DFT results

Calculations on Ca3GeN3 (space group R-3) with r2SCAN meta-GGA yield a magnetic moment of 0.00 μB per atom.